Formula	System	Functional	Remark	Result
gas-phase ligand exchange Ir(Me-amd)(CO)2 + Si2H6 → IrH(CO)2 + CH3NC(CH3)N(CH3)SiH2SiH3	Me-amd: N,N'-dimethylacetamidinate	PW6B95-D3(BJ)//ωB97X-D3(BJ)	not checked against measurements	transition-state enthalpy at 298 K (relative to the separated reactants, singlet path, step 2 of 2) 45.9 kJ/mol
the gas-phase ligand exchange Ir(EtCp)(CO)2 + Al(CH3)3 → Ir(CH3)(CO)2 + Al(EtCp)(CH3)2	-	PW6B95-D3(BJ)//ωB97X-D3(BJ)	not checked against measurements	transition-state enthalpy at 298 K (relative to the separated reactants, singlet path, step 1 of 2) 96.0 kJ/mol
the gas-phase ligand exchange ReF6 + AlH3 → ReHF5 + AlH2F	-	r²SCAN-D4//ωB97X-D3(BJ)	not checked against measurements; strong spin-orbit coupling is left out	transition-state enthalpy at 298 K (relative to the separated reactants, doublet path, step 2 of 2) -104.1 kJ/mol
gas-phase ligand exchange Ir(EtCp)(CO)2 + AlCl3 → IrCl(CO)2 + Al(EtCp)Cl2	-	r²SCAN-D4//ωB97X-D3(BJ)	not checked against measurements	transition-state enthalpy at 298 K (relative to the separated reactants, singlet path, step 1 of 2) 33.7 kJ/mol
gas-phase ligand-exchange reaction BBr3 + Al(CH3)2Cl → BBr2Cl + Al(CH3)2Br	-	ωB97M-V//ωB97X-D3(BJ)	not checked against measurements	transition-state enthalpy at 298 K (relative to the separated reactants, singlet path, step 1 of 2) -21.8 kJ/mol
gas-phase reaction Ru(C2H5)Cp(CO)2 + Si(NH2)(OSiH3)3 → Ru(NHSi(OSiH3)3)Cp(CO)2 + C2H6	second reactant: a molecular model of an amino group on oxide; surface modeled: silicon oxynitride	PBE0-D3(BJ)//ωB97X-D3(BJ)	not checked against measurements	transition-state enthalpy at 298 K (relative to the separated reactants, singlet path, step 1 of 3) 195.2 kJ/mol
the gas-phase ligand exchange Co(Me-amd)2 + SiH2Cl2 → Co(Me-amd)Cl + SiH2ClN(C(CH3)(NCH3))(CH3)	Me-amd: N,N'-dimethylacetamidinate	PW6B95-D3(BJ)//ωB97X-D3(BJ)	not checked against measurements; DFT didn't confirm the whole path	transition-state enthalpy at 298 K (relative to the separated reactants, quartet path, step 2 of 2) -33.1 kJ/mol
gas-phase ligand exchange MoO2(acac)2 + BCl3 → MoO2(acac)Cl + BCl2OC(CH3)(CHC(CH3)(O))	acac: acetylacetonate	PBE0-D3(BJ)//ωB97X-D3(BJ)	not checked against measurements; part of the path wasn't followed, so the barrier may be higher	transition-state enthalpy at 298 K (relative to the separated reactants, singlet path) 25.2 kJ/mol